Simulation summary

gold indium sulfide AuInS2 (space group R-3m) by r2SCAN+rVV10 => theoretical VBM–CBM gap 1.29 eV
barium copper oxide Ba3Cu2O5 (space group Immm) by DFT (r2SCAN) => theoretical VBM–CBM gap 0.00 eV
CdZn4SeTe4 (space group Imm2) by vdW-DF3-opt2 => electron effective mass m* 0.07 m_0
Hf-Nb compound HfNb2 (space group P-6m2) by vdW-DF3-opt1 => E_f 0.22 eV/atom